| Formula | Symmetry | System | Theory | Result |
|---|---|---|---|---|
| barium calcium magnesium phosphide BaCaMgP$_2$ | Cmc2$_1$ | at 600 K | r²SCAN+rVV10 | a-axis lattice thermal conductivity of a single 100 nm grain 1.6 W/(m·K); phonon thermal conductivity in the b direction inside one 100 nm grain 0.81 W/(m·K); c-axis κ$_{ph}$ within one 100 nm crystallite 1.1 W/(m·K) |
| manganese scandium sulfide MnSc$_2$S$_4$ | C2/m | - | r2SCAN | ω$_{max}$ 397 cm⁻¹; maximum ω$_{LO}$(Γ) 396 cm⁻¹; average phonon frequency 217 cm⁻¹; Debye temperature Θ$_D$ based on the mean phonon frequency ⟨ω⟩ 416 K; widest phononic band gap 0 cm⁻¹; zero-point energy 40.3 meV atom⁻¹ |